According to r2SCAN+rVV10, HClO (Cmc21) has a principal component of the electric field gradient at the chlorine nucleus of 61.10 10²¹ V/m², an EFG asymmetry parameter η at Cl of 0.02, a pure quadrupole resonance frequency of ³⁵Cl of 60.36 MHz and a magnitude of the quadrupole coupling constant (QCC) of ³⁵Cl of 120.70 MHz. At the DFT-r2SCAN level, AuICl2 (C2/m) shows a principal component of the electric field gradient at the chlorine nucleus of 29.50 10²¹ V/m², an EFG asymmetry parameter η at Cl of 0.15, a pure quadrupole resonance frequency of ³⁵Cl of 29.26 MHz and a magnitude of the quadrupole coupling constant (QCC) of ³⁵Cl of 58.29 MHz. According to r2SCAN+rVV10, Cl2O (I41/amd) has a principal component of the electric field gradient at the chlorine nucleus of 63.10 10²¹ V/m², an EFG asymmetry parameter η at Cl of 0.06, a pure quadrupole resonance frequency of ³⁵Cl of 62.37 MHz and a magnitude of the quadrupole coupling constant (QCC) of ³⁵Cl of 124.65 MHz. According to DFT-r2SCAN, RbAsCl6 (R-3) has a principal component of the electric field gradient at the chlorine nucleus of 30.39 10²¹ V/m², an EFG asymmetry parameter η at Cl of 0.08, a pure quadrupole resonance frequency of ³⁵Cl of 30.04 MHz and a magnitude of the quadrupole coupling constant (QCC) of ³⁵Cl of 60.03 MHz. According to r2SCAN+rVV10, CeCl2F6 (Cm) has a principal component of the electric field gradient at the chlorine nucleus of 75.45 10²¹ V/m², an EFG asymmetry parameter η at Cl of 0.01, a pure quadrupole resonance frequency of ³⁵Cl of 74.53 MHz and a magnitude of the quadrupole coupling constant (QCC) of ³⁵Cl of 149.06 MHz. At the r2SCAN+D4 level, SO3ClF (P21) shows a principal component of the electric field gradient at the chlorine nucleus of 68.41 10²¹ V/m², an EFG asymmetry parameter η at Cl of 0.02, a pure quadrupole resonance frequency of ³⁵Cl of 67.58 MHz and a magnitude of the quadrupole coupling constant (QCC) of ³⁵Cl of 135.15 MHz. According to r2SCAN+rVV10, CaEuSnCl6 (P3m1) (element: Cl) has a principal component of the electric field gradient at the chlorine nucleus of 2.63 10²¹ V/m², an EFG asymmetry parameter η at Cl of 0.00, a magnitude of the quadrupole coupling constant (QCC) of ³⁵Cl of 5.19 MHz and a pure quadrupole resonance frequency of ³⁵Cl of 2.59 MHz. At the r2SCAN+D4 level, ICl3 (P-1) shows a principal component of the electric field gradient at the chlorine nucleus of 34.37 10²¹ V/m², an EFG asymmetry parameter η at Cl of 0.14, a pure quadrupole resonance frequency of ³⁵Cl of 34.07 MHz and a magnitude of the quadrupole coupling constant (QCC) of ³⁵Cl of 67.90 MHz. At the r2SCAN+rVV10 level, (H3O)2SnCl6 (P321) shows a principal component of the electric field gradient at the chlorine nucleus of 15.67 10²¹ V/m², an EFG asymmetry parameter η at Cl of 0.56, a pure quadrupole resonance frequency of ³⁵Cl of 16.26 MHz and a magnitude of the quadrupole coupling constant (QCC) of ³⁵Cl of 30.96 MHz. According to DFT-r2SCAN, (CO2)(Cl2O) (Amm2) has a principal component of the electric field gradient at the chlorine nucleus of 61.91 10²¹ V/m², an EFG asymmetry parameter η at Cl of 0.06, a pure quadrupole resonance frequency of ³⁵Cl of 61.19 MHz and a magnitude of the quadrupole coupling constant (QCC) of ³⁵Cl of 122.31 MHz. At the DFT-r2SCAN level, NO3Cl (P21) shows a principal component of the electric field gradient at the chlorine nucleus of 60.59 10²¹ V/m², an EFG asymmetry parameter η at Cl of 0.07, a pure quadrupole resonance frequency of ³⁵Cl of 59.89 MHz and a magnitude of the quadrupole coupling constant (QCC) of ³⁵Cl of 119.69 MHz. According to r2SCAN+D4, (NO2)ClF4 (I4/mcm) has a principal component of the electric field gradient at the chlorine nucleus of -74.55 10²¹ V/m², an EFG asymmetry parameter η at Cl of 0.00, a pure quadrupole resonance frequency of ³⁵Cl of 73.64 MHz and a magnitude of the quadrupole coupling constant (QCC) of ³⁵Cl of 147.28 MHz. According to r2SCAN+rVV10, HgCl2 (Pnma) has a principal component of the electric field gradient at the chlorine nucleus of 23.09 10²¹ V/m², an EFG asymmetry parameter η at Cl of 0.04, a pure quadrupole resonance frequency of ³⁵Cl of 22.82 MHz and a magnitude of the quadrupole coupling constant (QCC) of ³⁵Cl of 45.62 MHz. According to r2SCAN+rVV10, CeCl2F2 (I4/mmm) has a principal component of the electric field gradient at the chlorine nucleus of 4.61 10²¹ V/m², an EFG asymmetry parameter η at Cl of 0.00, a pure quadrupole resonance frequency of ³⁵Cl of 4.55 MHz and a magnitude of the quadrupole coupling constant (QCC) of ³⁵Cl of 9.11 MHz. According to r2SCAN+D4, GaTeCl (P63mc) has a principal component of the electric field gradient at the chlorine nucleus of 19.74 10²¹ V/m², an EFG asymmetry parameter η at Cl of 0.00, a pure quadrupole resonance frequency of ³⁵Cl of 19.49 MHz and a magnitude of the quadrupole coupling constant (QCC) of ³⁵Cl of 38.99 MHz. At the r2SCAN+D4 level, PtN4Cl4 (I4/m) shows a principal component of the electric field gradient at the chlorine nucleus of 34.62 10²¹ V/m², an EFG asymmetry parameter η at Cl of 0.08, a pure quadrupole resonance frequency of ³⁵Cl of 34.24 MHz and a magnitude of the quadrupole coupling constant (QCC) of ³⁵Cl of 68.39 MHz.